Simulation summary

alpha-Al2O3 in R-3c, Ca on Al's site next to a vacancy of Al, charge -3, spin 1/2, about C1 symmetry by DD-PBE0 on HSE06 geometries => net spin on all the Al atoms 0.00 electrons, net spin on all the Ca atoms 0.02 electrons, net spin on all the O atoms 0.99 electrons
wurtzite AlN in P63mc, Hf on Al's site next to Zn on Al's site, in its lowest form at each charge by DD-r2SCAN (remark: not checked against measurements) => lowest principal value of the elastic dipole (positive if it expands the crystal) (charge +1, Fermi level at the valence band top) 15.4 eV, middle principal value of the elastic dipole (positive if it expands the crystal) (charge +1, Fermi level at the valence band top) 16.9 eV, highest principal value of the elastic dipole (positive if it expands the crystal) (charge +1, Fermi level at the valence band top) 17.1 eV